Calculated properties

Q: What does vdW-DF2 give for adsorption of BCl₃ on Ta-terminated θ-TaN(0001) (bare) (coverage 1.12 per nm², intact) (remark: the surface is metastable, as it has a lower form; at best metastable, as a reacted form is lower in r2SCAN+rVV10)?
A: The shortest bond from adsorbate Cl to surface Ta is 2.63 Å.